Computed values

In2Bi2S5 (P-3m1) was studied in r2SCAN+D3(BJ), where its density of states within about 0.2 eV of the Fermi energy equals 0.205 states/eV per atom.
Within HSE03, Bi2CsIn5 (P3m1) (remark: doubtful) is found to have a density of states within about 0.2 eV of the Fermi energy of 0.485 states/eV per atom.
Within r2SCAN+rVV10, Cl4OOsTl (C2/m) is found to have a density of states within about 0.2 eV of the Fermi energy of 0.406 states/eV per atom.
Within LDA, C2NbSi (R3m) is found to have a density of states within about 0.2 eV of the Fermi energy of 0.471 states/eV per atom and a mean Fermi velocity ⟨v_F⟩ of 3.301 10⁵ m/s.